DFT results

| Compound | Symmetry | Case | Functional | Remark | Result |
|---|---|---|---|---|---|
| baddeleyite-type hafnium dioxide | - | C_O–Si_Hf, charge -2, on the O site with 4 Hf at 2.14 to 2.25 Å, atom: Si with 3 O at 1.67 to 1.80 Å and 1 C at 1.84 Å, part of the defect | HSE06 ΔSCF on r2SCAN geometries | such values missed their lab check; the frozen core may make Si's shifts 10 to 20% too large | Si 2p core-level shift with respect to Si_Hf in the 0 charge state -1.74 eV |
| amorphous 1:3:2 indium-gallium-zinc oxide | - | O atom (bonded to 2 Ga and 1 Zn; 2.52 Å from the defect) at interstitial H (charge -1; as H on metal; nearest metals Ga at 1.6 Å, Zn at 1.8 Å, Ga at 3.0 Å, Ga at 3.3 Å and Zn at 3.4 Å) | HSE06 on r2SCAN geometries | such values missed their lab check; a learned potential made the glass; usually not the lowest form at this charge | oxygen-17 quadrupolar coupling C_Q 5.08 MHz |
| one He atom on free-standing graphene with a ten-atom hole (two fused rings) whose 8 rim atoms each carry one H | - | - | rev-vdW-DF2 on r2SCAN+rVV10 geometries | r2SCAN+rVV10 missed its lab check on the few such cases measured | physisorption energy (negative if bound) -0.023 eV |
| the gas-phase reaction CoCl2(OMe2) → CoCl2 + Me2O | - | - | ωB97M-V//PBE0-D3(BJ) | this method missed its lab check | DH_298 (bond dissociation enthalpy) 78.3 kJ/mol; G(products) − G(reactants) at 298 K and 1 bar 41 kJ/mol; G(products) − G(reactants) at 500 K and 1 bar 14 kJ/mol; G(products) − G(reactants) at 700 K and 1 bar -13 kJ/mol |
| reaction [In(NO3)2(H2O)4]⁺ + NO3⁻ ⇌ [In(NO3)3(H2O)3] + H2O in water | - | ligand, in any protonation state: nitrate | r2SCAN-D4/SMD//B3LYP-D4 with 12 explicit outer waters | the same calculation in ωB97M-V/SMD missed its lab check; the method's mean absolute error on like measurements is 1.9 log units; a species may have a lower form | log₁₀ K_bind (25 °C) -0.9 |
| hydrogenated amorphous silicon carbide (SiC:H) with 42% H (modelled as Si40C44H60) | - | reaction Si-H + H2 → Si-H + H2 of one molecule with one Si-H bond, at one 1.5 Å bond picked as typical, with the attacked Si bonded to 1 H and 3 C, and the leaving H to 1 Si, at the transition state | r2SCAN+rVV10 | the glass is a bond-switching model; other bonds change too | partial-Hessian imaginary frequency (remaining host atoms fixed) 1392 cm^-1; r(Si_attacked–H_leaving) 1.77 Å; Si–H attack distance (target atom to the attacking atom of the molecule) 1.80 Å; H(attacking)–H(transferred) distance 1.01 Å; distance d between the departing hydrogen and the hydrogen being transferred 1.08 Å |
| alpha-quartz silicon dioxide | - | Hf_Si–H_i, M_tot = 0 μ_B at q = +1, M_tot = 1 μ_B at q = 0 | HISS | one charge is never the lowest (negative U); such values missed their lab check | spectral width of the emission at T = 0 K (e⁻ capture, initial q = +1) 0.58 eV; emission FWHM at 0 K for hole capture in charge state 0 0.68 eV |
| As_Si in NbSi2(10-12) (Si termination, depth 4.1 Å) | - | - | rev-vdW-DF2 | - | vertical offset of As above the highest atoms of the clean substrate -4.13 Å; off-site displacement of As 0.01 Å; nearest As–Nb separation 2.58 Å; nearest As–Si separation 2.65 Å; QTAIM charge of As -0.70 e; maximum displacement of the host atoms 0.09 Å |
| SiO2 on Si(001) (model 2) | - | O atom (bonded to 2 Si at 1.61 to 1.64 Å with an angle of 148°; 2.6 Å from the defect's centre; 0.4 Å into the amorphous SiO2 from the interface) at interstitial H (charge +1; 0.2 Å into the Si from the interface) in a stack | PBEsol ΔSCF on HSE06 geometries | atoms' shifts narrowly missed their lab check; one small model of the interface; includes a wider rearrangement of the stack; atoms move off their sites | core-level shift (CLS) of O 1s from its mean binding energy inside the pristine (defect-free) amorphous SiO2 -0.37 eV; oxygen 1s chemical shift excluding final-state screening, referred to the average photoemission line inside the amorphous SiO2 film without the defect 0.81 eV; O 1s final-state shift, referenced to the mean peak position in the interior of the pristine amorphous SiO2 -1.18 eV |
| adsorbate-free GaAs(001)-β2(2×4) | - | reaction AsH2C(CH3)3(g) → AsHC(CH3)3* + H* (dissociative adsorption; AsHC(CH3)3 goes to the Ga atom and H to the As atom) at a threefold atom at the trench's edge and the dimer atom that it bears (bare Ga and bare As), 2.55 nm² simulation cell | r2SCAN+rVV10 | - | d(As-Ga) of the new bond, product 2.45 Å; d(H-As) of the new bond, product 1.51 Å |
| Cu(100) slab, initially bare, with Br surface coverage of 7.9 atoms per square nanometre | - | reaction 1/2 Br2(g) → Br(surface), in-plane supercell area: 1.01 nm2 | r2SCAN+rVV10 | this method missed its lab check | average reaction energy from zero to this coverage -2.20 eV; mean differential reaction energy over the coverage step from 3.9 per nm² to this coverage -2.00 eV |
| bare TiN(100) | - | reaction MoF6 → MoF5* + F* at a full inhibitor layer of aniline (bound by aniline → C6H6N* + ½ H2; 4.5 per nm²), less one molecule per cell,, 1.78 nm² cell | r2SCAN+rVV10 | not checked against measurements | adsorbed-product state energy with respect to the isolated reactants -6.14 eV |
| In-doped zinc-blende AlN (33.3% of cations replaced) | - | cell and ions relaxed to zero stress, single Al32In16N48 SQS cell | DFT (PBEsol) | not checked against measurements | unit-cell dimension a 4.572 Å |
| non-crystalline In2O3 | - | O atom (bonded to 4 In; 2.28 Å from the defect) at interstitial H (charge +1; as a hydroxyl; nearest metals In at 2.5 Å, In at 2.5 Å, In at 2.6 Å, In at 2.7 Å and In at 2.8 Å) | DFT (r2SCAN) | such values missed their lab check; a learned potential made the glass | oxygen-17 quadrupolar coupling C_Q -2.70 MHz; quadrupolar asymmetry parameter η_Q 0.72 |
| gaseous W(OMe) | - | name: methoxotungsten | binary-encounter-Bethe (BEB) theory on Hartree-Fock orbitals with an ωB97M-V threshold | not checked against measurements; Hartree-Fock's electronic state may differ from DFT's; a ground state's spin is unsure | maximum total electron-impact ionization cross section 9.83 Å²; electron impact energy at maximum σ_ion 69 eV |
| amorphous In-Ga-Zn oxide (In:Ga:Zn = 10:1:1) | - | In atom (with a share of the trapped electrons; neighbours O at 2.12, 2.14, 2.15 and 2.21 Å; nearest metal In at 2.90 Å; 1.83 Å from the defect) at an O vacancy (charge 0; the missing O was bonded to 2 In and 1 Ga; nearest metals In at 1.7 Å, In at 1.8 Å, Ga at 2.2 Å, In at 3.6 Å and Zn at 3.8 Å) | LAK ΔSCF on r2SCAN geometries | not checked against measurements; a learned potential made the glass; it may ionize in a larger cell | In 3d core-level binding energy shift relative to the In average in the defect-free film -0.45 eV |
| Ti (titanium) | P63/mmc | Sc_Ti at the prismatic ⟨a⟩ edge dislocation, slip vector 1/3⟨11-20⟩, slip plane (1-100), dislocation line parallel to [0001], linear defect density 1 per 9.2 Å | DFT (PBEsol) | - | nearest-neighbor distance of Sc at the dislocation core 2.83 Å; net charge of Sc at the dislocation core from Löwdin population analysis 0.17 e; core-centre distance of the minimum-energy site 3.3 Å; excess Voronoi volume of the lowest-energy site, evaluated in the undecorated dislocation core 10.2 % |
| substitutional N on the O site in amorphous In-Zn-O (In:Zn = 1:1) | - | E_F at CBM, vs. ½N2 and ½O2, original O-site coordination: 1 Zn (1.93 Å) + 3 In (2.11, 2.13, 2.62 Å) | hybrid DFT (HSE06) | a learned potential made the glass; not checked against measurements, and a related check on crystals missed; one site in one model | E^f (q = +1) 5.27 eV; E^f (q = -1) 4.04 eV |
| gallium zinc oxide (amorphous, 2 Ga per 1 Zn) | - | O atom (bonded to 2 Ga and 1 Zn; 2.82 Å from the defect) at an O vacancy holding one H (charge +1; as H on metal; the missing O was bonded to 3 Ga; nearest metals Ga at 1.8 Å, Ga at 2.0 Å, Ga at 2.3 Å, Ga at 3.3 Å and Zn at 3.4 Å) | HSE06 on r2SCAN geometries | such values missed their lab check; a learned potential made the glass | oxygen-17 quadrupolar coupling C_Q 6.07 MHz |
| thermal ALD of CuAl2 on Al-terminated θ-CuAl2(001) from Cu(P(CH3)3)Cp, then AlI3, then H2 | - | doses: 10 Pa for 2 s then 100 Pa for 10 s then 100 Pa for 10 s, with 5 s purges | a mean-field microkinetic model on rev-vdW-DF2 (worse than guessing on published processes) | this model missed its lab check; the precursor already loosens a ligand as it lands; the model has no sink for the precursor's carbon, so any that stays limits growth; saturation is unsure, as dense layers rebuild the surface; no growth of CuAl2, with solid C favoured; that may be false, as this functional puts deposition too far uphill | net growth per cycle (GPC) of Al at 300 °C 0.00 atoms/nm²; net growth per cycle (GPC) of Cu at 300 °C 0.029 atoms/nm² |
| Hf(OiPr)4 adsorbed on Si(100)-(2×1), with one Cl on each dimer atom | - | molecularly adsorbed at 0.42 per nm² | rev-vdW-DF2//r2SCAN+rVV10 | not checked against measurements; counts from the monomer, though the vapour can be largely dimers | energy of adsorption, negative when adsorption is favorable -0.72 eV |
| β-Si3N4 | P63/m | C on Si's site | r2SCAN with HSE06 band edges | - | upper limit of the stable charge-state range 1 e; lowest stable charge state -2 e |
| InCl3 on pristine hexagonal wurtzite ZnO(10-10) | - | molecularly adsorbed at 0.75 per nm² | HSE06-D3//r2SCAN+rVV10 | not checked against measurements; counts from the monomer, though the vapour can be largely dimers | energy of adsorption, negative when adsorption is favorable -3.60 eV |
| F-43m InP host with beryllium incorporated at 3.12% of the indium lattice positions (6.1×10²⁰ cm⁻³) | - | neutral dopant repeated periodically, cell clamped at the dopant-free r2SCAN+rVV10 lattice, SO coupling ignored | HSE06 on r2SCAN geometries | this method missed its lab check | increase in the optical absorption threshold energy 0.322 eV; m*_h,opt 0.506 m0; ħω_p 1.29 eV |
| O dangling bond (backed by one Si) near the interface of SiO2 on the polar faces of 4H-SiC | - | 3.3 Å into the amorphous SiO2 from interface 1, the Si face, (0001), of 4H-SiC against SiO2, total charge 0, reaction: O-H + H′2 → O-H′ + HH′ | r2SCAN+rVV10 | one path at one site in one model; the same calculation in HSE06 missed its lab check | energy of the initial state with respect to a lone neutral passivated site and a free H2 molecule 0.00 eV; transition state (TS) energy with the non-interacting neutral passivated defect and H2 gas molecule as the reference 3.07 eV; relative energy of the final state (zero = neutral passivated site alone + H2 gas) -0.05 eV |
| polar orthorhombic (Pca21) Hf0.75Zr0.25O2 with La on 12.5% of the cation sites and compensating vacancies on 3.12% of the O sites | - | stress-free, one quasi-random Hf21Zr7La4O62 cell, single domain, axis 1 the long one and 3 along the polarization as counted from fluorite | hybrid DFT (HSE06) | not checked against measurements; the polar phase is strongly distorted | stiffness matrix element C11 295 GPa; stiffness matrix element C22 361 GPa; stiffness matrix element C33 374 GPa; stiffness matrix element C23 129 GPa; stiffness matrix element C13 104 GPa; stiffness matrix element C12 117 GPa |
| substitutional N on the O site in amorphous In-Ga-O (In:Ga = 1:1) | - | where the host O had one 1.83 Å bond to Ga and two bonds to In of 2.11 and 2.16 Å | DD-PBE0 | a learned potential made the glass; not checked against measurements, and a related check on crystals missed; a single hole may be bound too weakly; one site in one model | effective U of the defect 0.16 eV |
| adsorbate-free Mo(110) surface | - | ordered monolayer of the sulfonic acid C4H10O3S (R-SO3H → RSO3* + ½ H2, R = butyl), grafting density 3.58 molecules/nm², 1 per simulation cell | rev-vdW-DF2 | this kind of calculation missed its lab check; such tilts were far too large | chain tilt angle from the surface normal 67 degrees |
| the reaction TaBr4* → TaBr3* + Br* on Si-terminated TaSi2(10-12) | - | - | harmonic transition-state theory on rev-vdW-DF2 | this method missed its lab check on barriers; the surface itself rearranges | lg(k_rev/s⁻¹) at 300 °C, site-normalised, unit coverages 7.3 |
| zinc-blende CdTe | F-43m | Fe on Cd's site, in the growth that favours it most, with chemical potentials relative to the elements of 0 eV for Fe and -0.83 eV for Cd | r2SCAN+rVV10 with HSE06 band edges | not checked against measurements | formation energy at the VBM for charge state +1 0.04 eV; formation energy at the VBM for charge state 0 0.48 eV; formation energy at the VBM for charge state -1 2.11 eV; defect formation energy at mid-gap 0.48 eV |
| the reaction CH3OH* → CH2OH* + H* on Co(0001) | - | - | RPBE//rev-vdW-DF2 | not checked against measurements | reaction energy with each species adsorbed separately 0.41 eV |
| Cl2 adsorbed on the clean NiSi(010) surface, indexed in the Pnma setting with b shortest | - | coverage 0.89 per nm², reacted: split into 2 × Cl (on Si), 1 Cl-Cl bond opened | vdW-DF2 | the thin slab distorts; the surface is metastable, as it has a lower form | d_min(Cl_ads-Si_surf) 2.14 Å |